Simulation summary

(1 1 0) Pt5Zn4Ga surface [P4/mmm], 8.0 Å thin film by HSE06 => calculated electronic band gap 0.0 eV
Ti4C2SbP [P-6m2] by HSE06 => calculated electronic band gap 0.0 eV